- α-Si3N4 (space group P31c), Cd on Si's site, on the 6c site with 4 N neighbours at a mean 1.73 Å: DD-RSH-CAM (remark: this charge state isn't settled) closest cadmium–nitrogen distance, charge state +4 2.22 Å, off-centre displacement of the Cd atom at charge +4 2.81 Å, closest cadmium–nitrogen distance, charge state +3 2.27 Å, off-centre displacement of the Cd atom at charge +3 2.75 Å, closest cadmium–nitrogen distance, charge state +2 2.21 Å, off-centre displacement of the Cd atom at charge +2 2.57 Å
- reaction Mo(N(CH3)2)4* → Mo(N(CH3)2)3* + N(CH3)2* on Mo/N-terminated β-Mo2N(001): harmonic transition-state theory on optB88-vdW//rev-vdW-DF2 (remark: the same calculation in rev-vdW-DF2 missed its lab check on barriers) log10(k$_f$/s⁻¹) at 200 °C 11.7, log10(k$_f$/s⁻¹) at 300 °C 11.9, log10(k$_f$/s⁻¹) at 400 °C 12.1, log10 of the backward rate constant in site⁻¹ s⁻¹ at 300 °C and unit coverages -2.1, log10 of the reactive sticking coefficient at 300 °C 0.0
- fluorinated β-Ga$_2$O$_3$(010) with 11.6 F/nm², reaction Ga(Me2amd)* + 2 F* → Ga vacancy + GaF2(Me2amd)(g) (Me2amd = N,N'-dimethylacetamidinate) at a top Ga atom (originally bonded to 3 F and 2 O), simulation cell with a 1.37 nm² cross-section parallel to the surface: RPBE//r2SCAN+rVV10 (remark: not checked against measurements; the surface is metastable, as it has a lower form) desorption energy of the etching product 2.07 eV
- the reaction SiClN(CH3)2* → N(CH3)2* + SiCl* on Si-terminated TiSi(210) (axes b < c < a): harmonic transition-state theory on RPBE//rev-vdW-DF2 (remark: the saddle has no imaginary mode on a rigid slab) log10(k$_f$/s⁻¹) at 200 °C 4.5, log10(k$_f$/s⁻¹) at 300 °C 6.2, log10(k$_f$/s⁻¹) at 400 °C 7.3, log10 of the backward rate constant in site⁻¹ s⁻¹ at 300 °C and unit coverages 11.8
- gas-phase dissociative electron attachment e⁻ + SiH3(NsBu2) → SiH3 + NsBu2⁻: ωB97M-V//ωB97X-D3(BJ) (remark: not checked against measurements) thermochemical threshold E$_{th}$(0 K) 2.93 eV
- gas-phase dissociative ionization e⁻ + MoO2Cl(OiPr) → MoO2Cl⁺ + OiPr + 2 e⁻: PBE0-D3(BJ)//ωB97X-D3(BJ) (remark: not checked against measurements) thermochemical threshold E$_{th}$(0 K) 13.56 eV
- gas-phase reaction Sr(Me-amd)2 + H2O → Sr(OH)(Me-amd) + HMe-amd, Me-amd: N,N'-dimethylacetamidinato: CCSD(T)//PBE0-D3(BJ) (remark: not checked against measurements) ΔH$_{rxn}$ at 298 K 43.1 kJ/mol
- the gas-phase dissociation BH3(CO) → BH2(CO) + H: ωB97M-V//ωB97X-D3(BJ) (remark: not checked against measurements) BDE(0 K) 3.30 eV
- Sn on W's site in free-standing monolayer 2H-WSe2: HSE06 (remark: such values missed their lab check) transition level ε(-/2-) measured from the VBM 1.90 eV, transition level ε(-/2-) measured down from the CBM 0.17 eV, ε(-1/-2) − E$_{vac}$ -3.57 eV
- vacuum-separated HfO$_2$ ($\bar{1}$11) slab containing 5 cation layers and constructed from the monoclinic structure (space group P21/c), with 2 NH in place of 2 O per face in a 44 Å² surface unit cell: r2SCAN+rVV10 (remark: not checked against measurements) bulk-referenced out-of-plane strain between cation planes 1 and 2 (labeled from the surface, two-face average) -1.0 %, bulk-referenced out-of-plane strain between cation planes 2 and 3 (labeled from the surface, two-face average) 0.4 %
- InGaZnO4 (space group P2/m), Tc on Ga's site, Ga and Zn ordered in rows, charge +3, spin 1/2, about Cs symmetry, nucleus: Zn with 4 O at 1.91 to 2.07 Å, 3.34 Å from the atom with the most spin, mean of 2 alike: HSE06 quadrupole coupling constant of ⁶⁷Zn 15.3 MHz, EFG asymmetry (V$_{xx}$ − V$_{yy}$)/V$_{zz}$ 0.65, Voronoi spin population of the atom 0.001 electrons
- HfZrO4 (space group Pc), Fe on Hf's site, polar orthorhombic phase, Hf and Zr in alternate (001) planes, charge -1, spin 5/2, about C1 symmetry, nucleus: Zr with 7 O at 2.02 to 2.29 Å, 3.59 Å from the atom with the most spin: DD-PBE0 on HSE06 geometries (remark: hardly checked against measurements for such a metal; the isotropic part is numerically unsure by about 3 MHz; the isotropic part lacks core polarization) isotropic ⁹¹Zr HFCC -1.47 MHz
- substitutional N on the O site in amorphous In-Ga-O (In:Ga = 3:1), average over sites: DD-PBE0 (remark: a learned potential made the glass; not checked against measurements, and a related check on crystals missed; the sites that gave a value needn't be typical) ΔE$_{rxn}$ of O vacancy filling (½N$_2$ reference, charge 0 → -1, E$_F$ = E$_C$, negative when favored) 0.13 eV
- monoclinic Al7 Ga1 N8 (space group #8), point defect La$_{Al}$, ordered alloy, Wyckoff position 2a, coordinated by 4 N at an average distance of 1.90 Å: HSE06 no-phonon line energy for electron trapping by the defect in charge state +1 4.64 eV, lattice reorganization energy λ (e⁻ capture, initial q = +1) 0.72 eV, average vibrational quantum for electron capture by a centre of charge +1 68 meV, lower limit on the Huang–Rhys factor for electron capture by a center of charge +1 10.6, classical ΔE$_b$ for nonradiative electron capture at charge +1 5.33 eV, luminescence band maximum for radiative capture of an electron by the defect with charge +1 3.92 eV
- cubic carbon (space group #227), point defect Cl$_{C}$, charge +1, spin 1, about C2v symmetry, nucleus: C with 4 C at 1.48 to 1.56 Å, 1.48 Å from the atom with the most spin, mean of 4 alike: HSE06 A(¹³C) principal value (smallest in magnitude) -8.37 MHz, ¹³C hyperfine principal value A$_2$ (intermediate in magnitude) -9.38 MHz, principal ¹³C hyperfine coupling constant of largest magnitude -10.3 MHz, core spin-polarisation contribution to the ¹³C Fermi contact term 1.69 MHz
- gaseous OsF3⁺, triplet, cation of: osmium trifluoride: r2SCAN-D4//ωB97X-D3(BJ) (remark: the singlet is spin-contaminated, so the true gap is probably about twice this) singlet–triplet splitting ΔE$_{ST}$ (singlet minus triplet, no ZPE) 0.33 eV